First-principles data

formula  space group  method  remark  highest-frequency Γ mode without LO–TO splitting [1/cm]
Pt3SiGe4  Pm  PET-OMat-S (machine-learned potential)  without LO-TO splitting  328
Mg4Pt2PdAu intermetallic  R-3m  PET-OMat-S (machine-learned potential)  without LO-TO splitting  288
WFe2Zn intermetallic  P4/mmm  PBEsol  without LO-TO splitting  268
Ti2IrGa3 intermetallic  R-3m  PET-OMat-S (machine-learned potential)  without LO-TO splitting  346